First-principles data

| crystal | space group | system | functional | remark | result |
|---|---|---|---|---|---|
| ScGeTaO₆ | P4₂nm, No. 102 | (100) surface plane, 4.6 Å thick | r²SCAN | - | ionisation energy 8.1 eV |
| Ti₂InN (titanium indium nitride) | R3m, No. 160 | neutral boron at an interstitial site, 28-atom simulation cell | LDA | - | DOS within ~0.4 eV of EF 0.531 states/eV per atom |
| La-Ru-Zn compound La₂RuZn₄ | P4/nmm, No. 129 | - | optPBE-vdW | doubtful: it includes the strain energy of another functional's geometry | ΔHf -0.4 eV atom⁻¹ |
| Mo-Pt-Cu compound MoPt₅Cu₄ | P4/mmm, No. 123 | - | EAM (force field) | without LO-TO splitting | highest-frequency Γ mode without LO–TO splitting 234 cm^-1 |
| Cd2Sn2AsP3 | Fmm2 | - | MS-PBEl | - | ΔHf -0.1 eV atom⁻¹ |
| Lu₂Sc₂CS₃ | Cmmm, No. 65 | - | TM | doubtful: it includes the strain energy of another functional's geometry | enthalpy of mixing ΔH_mix from the Cmmm end members Sc₄CS₃ and Lu₄CS₃ 24.54 meV/atom |
| Ti-Rh compound TiRh₃ | P6₃/mmc, No. 194 | - | r²SCAN | - | ΔHf -0.7 eV atom⁻¹ |
| Sr-Ag compound Sr₃Ag₂ | R3̄, No. 148 | neutral silver vacancy, 30-atom simulation cell | r²SCAN | - | DOS within ~0.4 eV of EF 0.743 states/eV per atom |
| SiGeSb₂Se₆ | R3, No. 146 | - | r2SCAN+D3(BJ) | - | ΔHf -0.3 eV atom⁻¹ |
| Ca₂SnTe₃ (calcium tin telluride) | P3̄m1, No. 164 | (112̄0) surface plane, 13.4 Å thick | HSE | - | average distance from each atom to its closest neighbor 3.048 Å; film thickness measured between the outermost atomic centers 11.51 Å; shortest nearest-neighbor distance 2.943 Å |
| Fe-Co-Ni compound Fe₂Co₂Ni | R3m, No. 160 | (112̄0) surface plane, 3.7 Å thick | GGA-PBEsol | - | specific surface energy 2.7 J m-2 |
| InGa₃SbAs₃ | Pmm2, No. 25 | - | HSE | doubtful: two programs disagree under PBEsol | c 11.83 Å |